Calculated properties

a collision-limit estimate on r2SCAN-D4//PBE0-D3(BJ) with Lindemann falloff run on the gas-phase reaction Ir(cod)Cp → Ir(cod) + Cp, cod: 1,5-cyclooctadiene (remark: not checked against measurements) finished: log10 of the upper limit to the rate constant in s⁻¹ at 300 °C in 100 Pa of N₂ = -20.3
transition-state theory on r2SCAN-D4//PBE0-D3(BJ) with Lindemann falloff run on the gas-phase reaction Al(CH3)ClF → AlF + CH3Cl (remark: the same calculation in ωB97M-V missed its lab check on main-group rates; the program warned about an electronic state; a bond opens before this saddle, over an unknown barrier) finished: log10 of the upper limit to the rate constant in s⁻¹ at 300 °C in 100 Pa of N₂ = -24.4